* leiteite ZnAs2O4: GW (G0W0@r2SCAN) theoretical band gap Eg 5.8 eV